Reacted HBr (split into Br (on Zr) and H (on O)) on bare, unpassivated (-111) surface of the monoclinic polymorph of ZrO2 (coverage 0.75 × 10¹⁴ cm⁻²) was studied in r²SCAN on r²SCAN+rVV10 geometries (remark: other products may be lower), where its vacuum-level shift upon adsorption (vs. the adsorbate-free surface) equals 0.19 eV.

Intact adsorbed Mo(CO)6 on bare, unpassivated (-111) surface of the monoclinic polymorph of HfO2 (coverage 0.76 × 10¹⁴ cm⁻²) was studied in r²SCAN on r²SCAN+rVV10 geometries, where its vacuum-level shift upon adsorption (vs. the adsorbate-free surface) equals 0.57 eV.

Reacted Si2H6 (split into 2 × SiH3 (on Si)) on bare Si(100) p(2×2) surface with tilted dimers (coverage 0.85 × 10¹⁴ cm⁻²) was studied in r²SCAN on r²SCAN+rVV10 geometries (remark: other products may be lower), where its vacuum-level shift upon adsorption (vs. the adsorbate-free surface) equals -0.17 eV.

Intact adsorbed benzotriazole on amorphous Al2O3 with 7.2 OH groups/nm² (coverage 0.90 × 10¹⁴ cm⁻²) was studied in r²SCAN on r²SCAN+rVV10 geometries (remark: one small patch, and a learned potential made the glass; the surface is metastable, as it has a lower form), where its vacuum-level shift upon adsorption (vs. the adsorbate-free surface) equals -0.86 eV.

Intact adsorbed AsH3 on bare non-crystalline InGaZnO4 (coverage 0.86 × 10¹⁴ cm⁻²) was studied in r²SCAN on r²SCAN+rVV10 geometries (remark: one small patch, and a learned potential made the glass), where its vacuum-level shift upon adsorption (vs. the adsorbate-free surface) equals -0.86 eV.

Within r²SCAN on r²SCAN+rVV10 geometries, intact adsorbed Sn(NMe2)4 on α-cristobalite SiO2(101) slab with single (Q3) silanols at a coverage of 4.9 nm⁻² (coverage 0.61 × 10¹⁴ cm⁻²) is found to have a vacuum-level shift upon adsorption (vs. the adsorbate-free surface) of -1.22 eV.

The adsorbed product of the step MoO2Cl2 → MoO2Cl* + Cl* on bare InP (110) substrate (coverage 0.68 × 10¹⁴ cm⁻²) was studied in r²SCAN on r²SCAN+rVV10 geometries (remark: the product may have lower forms), where its vacuum-level shift upon adsorption (vs. the adsorbate-free surface) equals 0.27 eV.

Within r²SCAN on r²SCAN+rVV10 geometries, intact adsorbed EtSH on clean β-Si3N4(0001) surface (coverage 0.67 × 10¹⁴ cm⁻²) (remark: the surface is metastable, as it has a lower form; at best metastable, as a reacted form is lower) is found to have a vacuum-level shift upon adsorption (vs. the adsorbate-free surface) of -0.86 eV.